Computed values

cubic NaBr(100)/hexagonal perovskite Ba₅Nb₄O₁₅(0001) junction by r2SCAN+rVV10 with HSE06 band edges => valence band lineup (NaBr measured from Ba₅Nb₄O₁₅) 0.368 eV, conduction band lineup (NaBr measured from Ba₅Nb₄O₁₅) 1.60 eV
vertical SiH/Sb₂Te₂Se heterostructure of monolayers by r2SCAN+rVV10 with HSE06 band edges => conduction band lineup (SiH measured from Sb₂Te₂Se) 1.78 eV